We ran GGA-PBEsol on the (11-20) surface of Al2CTe (space group R3m) (3.6 Å film) and found that its mean distance to the nearest neighbour is 2.062 Å, its distance between the film's outermost nuclei is 2.692 Å and its shortest distance between two atoms is 1.868 Å. We ran PET-OMat-S (machine-learned potential) on hexagonal CoCu (space group P-6m2, #187) and found that its bulk modulus is 171 GPa. We ran r²SCAN on the point defect N_O in trigonal HfOTe (space group P3m1, #156) (doped with 25% nitrogen) and found that its lattice constant a is 3.506 Å, its lattice constant c is 5.985 Å and its mean distance from the doped site to its 3 nearest neighbours is 2.080 Å. When a film with its surfaces parallel to the (111) planes of Li2Te (thickness of about 11 Å, with substitution of the outermost Li by In) is calculated with LDA, the electron affinity is 2.99 eV. When the point defect Se_Cl in rhombohedral ordered KO3Br0.5Cl0.5 (space group R3m, #160) (1 out of 4) is calculated with PET-OMat-S (machine-learned potential) (remark: doubtful: it relaxed to a cell whose proportions differ from the given one's by over 8%), the substitution energy is -1.47 eV. When the neutral point defect V_Te (site 1 of 4) in hexagonal ordered W0.25Mo0.75Te2 (space group P-6m2, #187) (periodic cell with 36 atoms) is calculated with r²SCAN, the net spin moment of the cell is 2 μB and the largest spin moment on one atom is 0.531 μB. When orthorhombic perovskite Br3CsPb is calculated with r²SCAN, the theoretical band gap is 3.30 eV. We ran GGA-PBEsol on cubic ordered Al0.75Ga0.25As (space group P-43m, #215) and found that its volume is 22.9 Å³/atom. We ran GGA-PBE on a film with its surfaces parallel to the (110) planes of AlNi (thickness of about 10 Å, with substitution of the outermost Al by Sn) and found that its work function is 4.14 eV. We ran GGA-PBE on rhombohedral AsClNaTi(11-20) (space group R3m, #160) (thickness t = 7.0 Å) (remark: doubtful: it includes the strain energy of another functional's geometry) and found that its surface energy is 0.07 J/m2. When Cs4RhCuC4 (space group P-3m1) is calculated with GGA-PBEsol, the lattice constant a is 5.605 Å, the lattice constant c is 10.13 Å, the density is 4.494 g/cm³, the mean distance to the nearest neighbour is 2.204 Å and the shortest distance between two atoms is 1.281 Å. We ran HSEsol on a two-dimensional (2D) nanosheet of As2S3 and found that its electron affinity is 3.46 eV. When alpha-GaO4P (space group P3121, #152) is calculated with GGA-PBE, the lattice constant a is 5.010 Å, the lattice constant c is 11.26 Å, the density is 3.353 g/cm³, the mean distance to the nearest neighbour is 1.596 Å and the mean distance from Ga to its 4 nearest neighbours is 1.844 Å. As measured, it has a = 4.903, c = 11.051 Å (291 K, powder X-ray diffraction) and a density of 3570 kg/m³. We ran GGA-PBE on orthorhombic ordered Hf0.5Ti0.5Si2 (space group F222, #22) and found that its density of states within about 0.4 eV of the Fermi level is 0.348 states/eV per atom. We ran LDA on orthorhombic FeNi2Pt(110) (space group Pmmm, #47) (thickness t = 6.3 Å) (remark: doubtful: it includes the strain energy of another functional's geometry) and found that its surface energy is 2.52 J/m2. We ran rVV10 on a two-dimensional (2D) nanosheet of tetragonal CTe2Ti2 (space group I4/mmm, #139) (1-layer-thick film) and found that its cleavage energy is 0.46 J/m2. We ran MACE-MPA-0 (machine-learned potential) on trigonal NiRu2 (space group P-3m1, #164) and found that its volume is 13.2 Å³/atom. When rock-salt NZr(001) (space group Fm-3m, #225) (thickness t = 4.6 Å) is calculated with optB88-vdW, the density of states within about 0.2 eV of the Fermi level is 0.512 states/eV per atom. We ran GGA-PBEsol on the point defect Ba_Sr in tetragonal ordered SrZr0.5Ti0.5O3 (space group I4/m, #87) (1 out of 6) (remark: doubtful: two programs disagree under PBEsol) and found that its substitution energy is 0.25 eV. We ran GGA-PBE on the (010) surface of W2GeSi3 (space group Amm2) (6.9 Å film) (remark: doubtful) and found that its density of states within about 0.2 eV of the Fermi level is 0.624 states/eV per atom. We ran GGA-PBEsol on the point defect C_N (site 1 of 5) in monoclinic ordered Sc0.75In0.25N (space group C2/m, #12) (doped with 6.25% carbon) (remark: doubtful) and found that its net spin moment of the cell is 0.366 μB and its largest spin moment on one atom is 0.083 μB. When a sheet of Ga2TeS (space group R3m) (1 layer) is calculated with SCAN (remark: doubtful: it includes the strain energy of another functional's geometry), the energy of formation is -0.48 eV/atom. We ran HSE06@PBE on a sheet of HfZrSSe3 (space group Pm) (2 layers) and found that its ionization energy is 6.07 eV. When a two-dimensional (2D) nanosheet of rhombohedral Hf2S6Zr (space group R-3, #148) (2 monolayers) is calculated with PBE+D3(BJ), the cleavage energy is 0.41 J/m2. When 1T-PdTe2 is calculated with rev-vdW-DF2, the density of states within about 0.2 eV of the Fermi level is 0.505 states/eV per atom. We ran rev-vdW-DF2 on a two-dimensional (2D) nanosheet of orthorhombic Br2O2W (space group Pmma, #51) (2 monolayers) and found that its mean distance to the nearest neighbour is 2.086 Å, its height between the outermost atoms is 13.50 Å and its mean spacing of the layers is 8.564 Å. When a (001) film of ThN (about 13 Å thick, with Hf for the outermost Th) is calculated with LDA, the density of states within about 0.2 eV of the Fermi level is 0.432 states/eV per atom. We ran LDA (VWN) on a two-dimensional (2D) nanosheet of monoclinic ordered Mg0.5Zn0.5Cl2 (space group C2/m, #12) (1-layer-thick film) and found that its theoretical band gap is 4.34 eV. We ran BLYP on trigonal LaO3Y(11-20) (space group P3m1, #156) (thickness t = 5.7 Å) and found that its electron affinity is 1.26 eV. We ran r2SCAN+rVV10 on the neutral point defect Se_i in trigonal SSeTi (space group P3m1, #156) (27-atom supercell, referenced to the pure elements) (remark: doubtful: it includes the strain energy of another functional's geometry) and found that its defect formation energy is 3.41 eV. We ran r2SCAN+rVV10 on hexagonal AsW (space group P63mc, #186) and found that its density of states within about 0.4 eV of the Fermi level is 0.924 states/eV per atom. When tetragonal BiSr2(100) (space group I4/mmm, #139) (thickness t = 10.1 Å) is calculated with GGA-PBEsol, the mean distance to the nearest neighbour is 3.357 Å, the distance between the film's outermost nuclei is 8.863 Å and the shortest distance between two atoms is 3.203 Å.